Simulation summary

r²SCAN predicts that Zr2CoIr3In2 (C222) (+2% biaxial strain in the (010) plane) has a longest Ir–neighbour distance in the first coordination sphere of 3.114 Å and a relative change in the (010) interplanar spacing of -2.292 %.
PET-OMat-S (machine-learned potential) predicts that Al2AsSb (R3m) has an arithmetic mean of the Voigt and Reuss shear moduli of 31.81 GPa, a VRH-averaged elastic modulus E of 80.28 GPa, an elastic constant C11 of 102.0 GPa, an elastic constant C12 of 34.87 GPa, an elastic constant C13 of 29.40 GPa and an elastic constant C33 of 114.7 GPa.
HSE06 gives NaMnSe2 (I-4m2, No. 119) a theoretical band gap Eg of 0.0 eV.
BLYP predicts that Hf4NiCu (P4/mmm, No. 123) (remark: doubtful: it includes the strain energy of another functional's geometry) has a formation energy from the elements of -0.2 eV atom⁻¹.
HSE06 gives Zr2RuIn (P4/mmm) (at 4 GPa) (remark: without LO-TO splitting) a highest phonon wavenumber at q = 0 (without LO–TO splitting) of 221 cm^-1.
PBEsol gives MnCoNi4 (Pmm2) (remark: doubtful: two programs disagree under PBEsol) a net magnetization of 1.0 μB per atom.
rVV10 predicts that W2SSe3 (P-1, No. 2) has a minimum optical phonon frequency ω_min at the Γ point (imaginary modes negative) of 94.62 cm^-1.
GW (G₀W₀@HSE06) predicts that InGa3P3As (R3m, No. 160) (-0.5% biaxial strain in the (0001) plane) has a theoretical band gap Eg of 1.5 eV.
HSE06 gives W2Ge3 (I4/mmm, No. 139) a density of electronic states g(E) within roughly 0.2 eV on either side of the Fermi level of 0.369 states/eV per atom.
r²SCAN gives MnAl2 (P6/mmm) (remark: not the ground state) a density ρ of 4.003 g cm⁻³, a ⟨dNN⟩ of 2.592 Å, an a of 4.373 Å, a unit-cell edge length c of 2.727 Å and a mean bond length between the Mn site and its 14 nearest neighbours of 2.849 Å.
PET-OMat-S (machine-learned potential) predicts that CrP (Cmcm, No. 63) has a minimum optical phonon frequency ω_min at the Γ point (imaginary modes negative) of 107.7 cm^-1.
r²SCAN gives NaReCl6 (R-3) a theoretical band gap Eg of 0.0 eV.
r²SCAN gives Co3Ge (Pm-3m, No. 221) (remark: doubtful) a largest normal-mode wavenumber at the simulation cell's Brillouin-zone center of 282.9 cm^-1.
HSE06 predicts that GaAl2PAs2 (Imm2, No. 44) has a theoretical band gap Eg of 2.1 eV.
HSE06+D3(BJ) gives NbS2 (Cm, No. 8) a density of electronic states g(E) within roughly 0.4 eV on either side of the Fermi level of 0.595 states/eV per atom.
PBEsol gives Ta3In (P4/mmm, No. 123) (-1.2% biaxial strain in the (100) plane) (remark: without LO-TO splitting) a highest phonon wavenumber at q = 0 (without LO–TO splitting) of 186 cm^-1.